Simulation summary

WMo2Ru5 in No. 42, neutral tungsten vacancy, relative to the pure elements, supercell of 32 atoms by HSE06 (remark: doubtful: it includes the strain energy of another functional's geometry) => defect formation enthalpy ΔH_f 3.80 eV
Sc4RhZnGa2 in No. 166, neutral antisite gallium on the zinc sublattice, relative to the pure elements, supercell of 32 atoms by PET-MAD-S 1.6 (machine-learned potential) => defect formation enthalpy ΔH_f -0.26 eV
La2MnAu3Ge4 in No. 115, neutral germanium vacancy (site 3 of 3), relative to the pure elements, supercell of 30 atoms by r2SCAN => defect formation enthalpy ΔH_f 1.56 eV
Ti3VN4 in Cmmm, neutral V-on-Ti antisite (site 1 of 2), 32-atom cell, from the pure elements by SevenNet-0 (machine-learned potential) => defect formation enthalpy ΔH_f 1.54 eV
ZrPt2Si2 in No. 129, neutral antisite zirconium on the platinum sublattice (5-fold site), relative to the pure elements, supercell of 40 atoms by PBEsol => defect formation enthalpy ΔH_f 3.23 eV
Ti4Pt3 in No. 148, neutral titanium vacancy (site 2 of 3), 28-atom simulation cell, Ti-rich chemical potentials by optPBE-vdW (remark: doubtful: it includes the strain energy of another functional's geometry) => defect formation enthalpy ΔH_f 1.46 eV
InGa3P2Sb2 in P-4m2, neutral P-on-In antisite, 32-atom cell, from the pure elements by WC (remark: doubtful: it includes the strain energy of another functional's geometry) => defect formation enthalpy ΔH_f 2.11 eV
NbW3S3Se5 in No. 8, neutral tungsten vacancy (site 2 of 3), relative to the pure elements, supercell of 24 atoms by r2SCAN+D3(BJ) (remark: doubtful: the cell, or its vacuum, may be too small for this result) => defect formation enthalpy ΔH_f 3.76 eV
La5GaTe8 in No. 82, neutral tellurium vacancy (site 1 of 2), relative to the pure elements, supercell of 28 atoms by MACE-MPA-0 (machine-learned potential) => defect formation enthalpy ΔH_f 2.34 eV
Ba3MgLa3Se8 in No. 166, neutral antisite magnesium on the selenium sublattice (5-fold site), relative to the pure elements, supercell of 30 atoms by PBEsol => defect formation enthalpy ΔH_f 4.87 eV
Ta5Rh in Cmmm, neutral Rh-on-Ta antisite (next to 2 Rh and 12 Ta), 36-atom cell, Ta-rich by PBEsol => defect formation enthalpy ΔH_f 0.82 eV
Hf2Zr2Co2In5 in No. 10, neutral zirconium vacancy, relative to the pure elements, supercell of 33 atoms by HSE06 (remark: doubtful: it includes the strain energy of another functional's geometry) => defect formation enthalpy ΔH_f 2.84 eV
K4H3Cl in Cmmm, neutral K vacancy (next to 1 Cl and 5 H), 48-atom cell, from the pure elements by PBEsol => defect formation enthalpy ΔH_f 3.08 eV
CaScHf2N4 in Imma, neutral Hf vacancy (site 2 of 2), 32-atom cell, from the pure elements by r2SCAN+SOC (remark: doubtful: it includes the strain energy of another functional's geometry) => defect formation enthalpy ΔH_f 6.98 eV
MgLaScIn in No. 216, neutral magnesium vacancy, relative to the pure elements, supercell of 32 atoms by PBEsol => defect formation enthalpy ΔH_f 0.85 eV
Sc2In3Ga3N8 in No. 8, neutral scandium vacancy (site 2 of 2), relative to the pure elements, supercell of 32 atoms by PBEsol (remark: doubtful: the cell, or its vacuum, may be too small for this result) => defect formation enthalpy ΔH_f 8.95 eV
ScAl2B3N6 in Cm, neutral B interstitial, 36-atom cell, from the pure elements by OFR2 (remark: doubtful: it includes the strain energy of another functional's geometry) => defect formation enthalpy ΔH_f 1.18 eV
MgY3Zn4 in No. 166, neutral antisite yttrium on the magnesium sublattice, relative to the pure elements, supercell of 32 atoms by r2SCAN+SOC (remark: doubtful: it includes the strain energy of another functional's geometry) => defect formation enthalpy ΔH_f -0.14 eV
Fe5Al4Si in No. 123, neutral antisite iron on the aluminum sublattice (14-fold site), relative to the pure elements, supercell of 40 atoms by PBEsol (remark: doubtful) => defect formation enthalpy ΔH_f 0.66 eV
Ga8Te3Se5 in Cm, neutral Cu interstitial, 32-atom cell, from the pure elements by LDA (remark: doubtful: it includes the strain energy of another functional's geometry) => defect formation enthalpy ΔH_f 1.50 eV
InAl3Sb4 in No. 121, neutral aluminum vacancy (site 1 of 2), relative to the pure elements, supercell of 32 atoms by BEEF-vdW (remark: doubtful: it includes the strain energy of another functional's geometry) => defect formation enthalpy ΔH_f 2.08 eV
CaScCuS2Te in No. 63, neutral interstitial copper, relative to the pure elements, supercell of 36 atoms by PBEsol => defect formation enthalpy ΔH_f 0.97 eV
Y3Co7Ni2 in No. 12, neutral antisite yttrium on the nickel sublattice, relative to the pure elements, supercell of 36 atoms by r2SCAN => defect formation enthalpy ΔH_f 1.42 eV
CuH3NCl in I213, neutral H vacancy, 48-atom cell, from the pure elements by LDA (remark: doubtful: it includes the strain energy of another functional's geometry) => defect formation enthalpy ΔH_f 1.90 eV
NbMo3As6 in Cm, neutral Mo vacancy (next to 6 As, 3 Mo and 2 Nb), 30-atom cell, from the pure elements by r2SCAN => defect formation enthalpy ΔH_f 2.53 eV
CaMg6VO8 in No. 123, neutral magnesium vacancy (site 3 of 3), relative to the pure elements, supercell of 32 atoms by r2SCAN => defect formation enthalpy ΔH_f 3.15 eV
Ag5CuSn2 in No. 42, neutral silver vacancy (site 2 of 5), relative to the pure elements, supercell of 32 atoms by PBEsol => defect formation enthalpy ΔH_f 0.56 eV
Zn3Al in No. 123, neutral zinc vacancy (next to 4 Al and 8 Zn), 32-atom simulation cell, Al-rich chemical potentials by SOGGA (remark: doubtful) => defect formation enthalpy ΔH_f 0.55 eV
TiNbGaC in No. 187, neutral antisite titanium on the niobium sublattice, relative to the pure elements, supercell of 32 atoms by SG4 (remark: doubtful: it includes the strain energy of another functional's geometry) => defect formation enthalpy ΔH_f -0.31 eV
La5Si2Te in Fmmm, neutral Si-on-Te antisite, 32-atom cell, from the pure elements by PET-OMat-S (machine-learned potential) => defect formation enthalpy ΔH_f 1.42 eV
Zr4N in No. 221, neutral nitrogen vacancy, 40-atom simulation cell, N-rich chemical potentials by HSE06 (remark: doubtful: it includes the strain energy of another functional's geometry) => defect formation enthalpy ΔH_f 4.03 eV
MnFe2Pt2Ni5 in No. 12, neutral platinum vacancy, relative to the pure elements, supercell of 30 atoms by r2SCAN => defect formation enthalpy ΔH_f 2.01 eV